Calculated properties

HSE run on Ga4 In3 N8 Tl1 in No. 81 finished: calculated band gap including spin-orbit coupling = 1.19 eV
r²SCAN run on O3 W1 in No. 147 finished: ΔH_f = -2.23 eV per atom [experiment: O3 W1 (yellow, P21/c): formation enthalpy = -840 kJ/mol (298 K)]